Computed values

crystal, space group, system, method, result
KLi2F3, "Immm, no. 71", ε_biax = -1.6% in the (010) plane, evGW0@PBEsol, calculated bandgap 11.85 eV
tetraarsenic triselenide, "R-3m, no. 166", -, rVV10, E_form -0.07 eV per atom